Task: estimate the PET-MAD-S 1.6 (machine-learned potential) result for Cd$_2$Zn$_3$ [P-3m1] (remark: doubtful: the cell is unstable against strain in DFT).
Answer: elastic constant C$_{11}$ 82.26 GPa, elastic constant C$_{12}$ 56.27 GPa, elastic constant C$_{13}$ 41.21 GPa, elastic constant C$_{33}$ 112.0 GPa and elastic constant C$_{44}$ -23.65 GPa

Task: estimate the PET-OMat-S (machine-learned potential) result for Ni$_2$As [P4/nmm] (remark: doubtful: the cell is unstable against strain in DFT).
Answer: elastic constant C$_{11}$ 190.2 GPa, elastic constant C$_{12}$ 129.1 GPa, elastic constant C$_{13}$ 129.7 GPa, elastic constant C$_{33}$ 266.5 GPa and elastic constant C$_{44}$ -58.12 GPa

Task: estimate the GGA-PBEsol result for KIn$_2$Cu$_3$P$_2$ [R-3m] (remark: doubtful: the cell is unstable against strain in DFT).
Answer: elastic constant C$_{11}$ 23.23 GPa, elastic constant C$_{12}$ 46.94 GPa, elastic constant C$_{13}$ 24.32 GPa, elastic constant C$_{33}$ 75.99 GPa and elastic constant C$_{44}$ 10.23 GPa

Task: estimate the SevenNet-0 (machine-learned potential) result for BiSeO [I4/mmm].
Answer: elastic constant C$_{11}$ 98.50 GPa, elastic constant C$_{12}$ 66.20 GPa, elastic constant C$_{13}$ 46.81 GPa, elastic constant C$_{33}$ 71.80 GPa and elastic constant C$_{44}$ -3.10 GPa

Q: What does HSE give for Nb3FeRh2 [P4/mmm] (remark: doubtful)?
A: The elastic constant C$_{11}$ is 209.4 GPa, the elastic constant C$_{12}$ is 118.5 GPa, the elastic constant C$_{13}$ is 160.5 GPa, the elastic constant C$_{33}$ is 270.8 GPa and the elastic constant C$_{44}$ is -60.75 GPa.

Q: What does PET-MAD-S 1.6 (machine-learned potential) give for NbZn [P4/mmm]?
A: The elastic constant C$_{11}$ is 217.1 GPa, the elastic constant C$_{12}$ is 79.19 GPa, the elastic constant C$_{13}$ is 129.3 GPa, the elastic constant C$_{33}$ is 205.1 GPa and the elastic constant C$_{44}$ is 123.5 GPa.

Task: estimate the LDA result for Pb$_3$HgS$_2$Se$_2$ [R3m] (remark: doubtful: the cell is unstable against strain in DFT).
Answer: elastic constant C$_{11}$ 79.05 GPa, elastic constant C$_{12}$ 71.44 GPa, elastic constant C$_{13}$ 52.73 GPa, elastic constant C$_{33}$ 87.19 GPa and elastic constant C$_{44}$ -6.61 GPa

Q: What does PET-MAD-S 1.6 (machine-learned potential) give for MgTa2Zr [P4mm] (remark: doubtful: the cell is unstable against strain in DFT)?
A: The elastic constant C$_{11}$ is 157.9 GPa, the elastic constant C$_{12}$ is 26.19 GPa, the elastic constant C$_{13}$ is 84.71 GPa, the elastic constant C$_{33}$ is 150.2 GPa and the elastic constant C$_{44}$ is 39.36 GPa.

Q: What does GGA-PBEsol give for ZrNbIn [I4mm] (remark: doubtful: the cell is unstable against strain in DFT)?
A: The elastic constant C$_{11}$ is 113.2 GPa, the elastic constant C$_{12}$ is 182.4 GPa, the elastic constant C$_{13}$ is 101.5 GPa, the elastic constant C$_{33}$ is 137.2 GPa and the elastic constant C$_{44}$ is 55.83 GPa.

Task: estimate the GGA-PBEsol result for ScGa$_4$AlP$_6$ [P3m1] (remark: doubtful: the cell is unstable against strain in DFT).
Answer: elastic constant C$_{11}$ 129.3 GPa, elastic constant C$_{12}$ 62.35 GPa, elastic constant C$_{13}$ 44.92 GPa, elastic constant C$_{33}$ 162.0 GPa and elastic constant C$_{44}$ -57.55 GPa

Task: estimate the GGA-PBEsol result for MgLa4Ga [P4/mmm].
Answer: elastic constant C$_{11}$ 37.01 GPa, elastic constant C$_{12}$ 53.25 GPa, elastic constant C$_{13}$ 25.95 GPa, elastic constant C$_{33}$ 30.13 GPa, elastic constant C$_{44}$ 21.23 GPa and ħω_p (directional average) 3.624 eV

Task: estimate the GGA-PBEsol result for YCuO$_3$ [R-3c] (remark: doubtful: the cell is unstable against strain in DFT).
Answer: elastic constant C$_{11}$ 67.00 GPa, elastic constant C$_{12}$ 404.7 GPa, elastic constant C$_{13}$ 130.0 GPa, elastic constant C$_{33}$ 254.8 GPa and elastic constant C$_{44}$ 62.35 GPa

Q: What does vdW-DF2 give for mercury(II) cyanamide [R-3m]?
A: The elastic constant C$_{11}$ is 69.47 GPa, the elastic constant C$_{12}$ is 49.67 GPa, the elastic constant C$_{13}$ is 49.68 GPa, the elastic constant C$_{33}$ is 152.0 GPa and the elastic constant C$_{44}$ is 5.41 GPa.